r²SCAN gives rock-salt InSe [Fm-3m] (+3% uniaxial strain along [001], other dimensions held) a mean density of states in a window of roughly ±0.2 eV centred on E$_{F}$ of 0.452 states/eV per atom, a mean carrier speed at the Fermi energy of 8.763 10⁵ m/s, a strain-induced change in total energy of 3.781 meV per atom and a uniaxial stress (tension positive) of 1.507 GPa.
r²SCAN predicts that YAgSi [P-62m] has a mean density of states in a window of roughly ±0.2 eV centred on E$_{F}$ of 0.127 states/eV per atom.
LDA gives Ag1 Al1 Mg1 Ni1 [F$\bar{4}$3m, cubic] a mean density of states in a window of roughly ±0.2 eV centred on E$_{F}$ of 0.352 states/eV per atom and a mean carrier speed at the Fermi energy of 9.038 10⁵ m/s.
HSE predicts that Ca2ZnCd3Ga2Al2 [C2] (+2.25% shear strain between [001] and [010]) has a mean density of states in a window of roughly ±0.2 eV centred on E$_{F}$ of 0.263 states/eV per atom, a strain-induced change in total energy of 1.108 meV per atom and a τ$_{shear}$ of 0.718 GPa.
LDA gives platinum monosilicide (PtSi) [P4/nmm, tetragonal] a mean density of states in a window of roughly ±0.2 eV centred on E$_{F}$ of 0.129 states/eV per atom.
r²SCAN+SOC gives Ge1 Mn2 Rh1 [P4/mmm, tetragonal] a mean density of states in a window of roughly ±0.2 eV centred on E$_{F}$ of 0.476 states/eV per atom, a largest on-site spin moment of 3.758 μB and a highest atom-resolved orbital moment m$_{L}$ in absolute value of 0.007 μB.
LDA gives Al2 H2 Sr1 [P$\bar{3}$m1, trigonal] (on the lattice of SrGa2H2) a mean density of states in a window of roughly ±0.2 eV centred on E$_{F}$ of 0.073 states/eV per atom.
r²SCAN predicts that aluminium diboride (AlB$_{2}$) [P6/mmm, hexagonal] (+1.2% uniaxial strain along [11-20]) has a mean density of states in a window of roughly ±0.2 eV centred on E$_{F}$ of 0.116 states/eV per atom, a strain-induced change in total energy of 2.285 meV per atom and a uniaxial stress (tension positive) of 7.075 GPa.
OFR2 predicts that Mg1 Ni2 Ta1 [P4/mmm, tetragonal] (on the lattice of MgTaRh2) has a mean density of states in a window of roughly ±0.2 eV centred on E$_{F}$ of 0.656 states/eV per atom and a mean carrier speed at the Fermi energy of 3.681 10⁵ m/s.
vdW-DF-cx predicts that Ir1 Pt4 [I4/m, tetragonal] has a mean density of states in a window of roughly ±0.2 eV centred on E$_{F}$ of 1.563 states/eV per atom.
GGA-PBEsol predicts that Ag1 Au2 Zn1 [P4/mmm, tetragonal] has a mean density of states in a window of roughly ±0.2 eV centred on E$_{F}$ of 0.275 states/eV per atom, a G$_{Hill}$ of 25.08 GPa, a VRH Young's modulus of 71.10 GPa, a c$_{11}$ of 162.7 GPa, a c$_{12}$ of 127.3 GPa and a c$_{13}$ of 140.9 GPa.
HSE gives C1 Sn7 [Pm, monoclinic] a mean density of states in a window of roughly ±0.2 eV centred on E$_{F}$ of 0.135 states/eV per atom.
SCAN+rVV10 predicts that Ba4 Mg1 Zn1 [P4/mmm, tetragonal] has a mean density of states in a window of roughly ±0.2 eV centred on E$_{F}$ of 0.985 states/eV per atom.
r²SCAN+SOC gives TiMoSi4 [F222] a mean density of states in a window of roughly ±0.2 eV centred on E$_{F}$ of 0.301 states/eV per atom.
r²SCAN gives Bi2 Eu3 [P$\bar{3}$m1, trigonal] a mean density of states in a window of roughly ±0.2 eV centred on E$_{F}$ of 1.727 states/eV per atom, a spin polarization near the Fermi level of 99.98 % and a largest on-site spin moment of 6.611 μB.
HSE gives ScNi2B2 [C2/c] a mean density of states in a window of roughly ±0.2 eV centred on E$_{F}$ of 0.387 states/eV per atom.